Compound, Case, Method, Remark, Result
substitutional Ta at a site 3.0 Å below the Mo(100) surface, -, rev-vdW-DF2, -, height of Ta above the clean surface's top atoms -3.02 Å; displacement of Ta from the lattice site 0.01 Å; distance from Ta to the nearest Mo 2.74 Å; Bader charge of Ta 0.58 e; largest displacement of a host atom 0.03 Å
substitutional Ta at the Mo site 1.1 Å below the Si-terminated (112) surface of tetragonal MoSi2, -, rev-vdW-DF2, -, height of Ta above the clean surface's top atoms -1.03 Å; displacement of Ta from the lattice site 0.11 Å; distance from Ta to the nearest Si 2.55 Å; Bader charge of Ta 0.77 e; largest displacement of a host atom 0.10 Å
one Ta-for-Si substitution 0.4 Å deep in TaSi2(10-12) with Si termination, -, rev-vdW-DF2, -, height of Ta above the clean surface's top atoms -0.10 Å; displacement of Ta from the lattice site 0.28 Å; distance from Ta to the nearest Si 2.64 Å; distance from Ta to the nearest Ta 2.75 Å; Bader charge of Ta 0.37 e; largest displacement of a host atom 0.45 Å
Ta in place of one Ni atom 0.7 Å below the Ni-terminated δ-Ni2Si(100) surface, axes b < a < c, rev-vdW-DF2, a host atom moved far off its site, height of Ta above the clean surface's top atoms -0.69 Å; displacement of Ta from the lattice site 0.59 Å; distance from Ta to the nearest Ni 2.40 Å; distance from Ta to the nearest Si 2.54 Å; Bader charge of Ta 1.05 e; largest displacement of a host atom 1.31 Å